First-principles data

gallium zirconium nitride (Ga2Zr7N7) (P4/nmm)
functional: DFT (LDA)
formation energy: -1.80 eV/atom

lead titanium oxide (Pb15TiO17) (Pmm2)
functional: r2SCAN+rVV10
shear modulus: 22 GPa
Young's modulus: 55 GPa